DFT results

compound; space group; theory; elastic stiffness coefficient c44 [GPa]; ν (Hill average); isotropic aggregate V_P [km/s]; S-wave velocity of the polycrystalline material [km/s]; θ_D from elastic constants [K]
SrAlPd2Ga; I-4m2; PET-OMAD-S (machine-learned potential); 33.00; 0.374; 3.990; 1.792; 222.9